Computed values

Crystal & Space group & Method & Result \\
\hline
TaNbPd2B2 & Amm2 & r2SCAN & ω_p 4.35 eV; √⟨v_F²⟩ 4.62 ×10⁵ m/s; product of resistivity and mean free path 13.4 ×10⁻¹⁶ Ω m²; smallest principal plasma frequency 2.76 eV; largest intraband plasma frequency 4.98 eV; ρλ product along the best axis 10.4 ×10⁻¹⁶ Ω m² \\
triclinic C₁₁H₉F₃N₂O₃ & P1̄, no. 2 & r2SCAN+rVV10 & atomic volume 9.7 Å³/atom \\
monoclinic BaGa₂SiO₆ & C2/c, no. 15 & r2SCAN & E_hull 75 meV/atom; cohesive energy E_c 5.55 eV/atom; mass per unit volume 4.53 g/cc \\
tetragonal Cu₂CoGeSe₄ & I4̄, no. 82 & r2SCAN & Cu 3d orbital occupancy per atom 9.7; copper 3d band centre (filled states only, valence band top at zero) -2.07 eV; Co 3d orbital occupancy per atom 7.5; cobalt 3d band centre (filled states only, valence band top at zero) -2.78 eV; Ge 4s orbital occupancy per atom 1.4; germanium 4s band centre (filled states only, valence band top at zero) -9.90 eV \\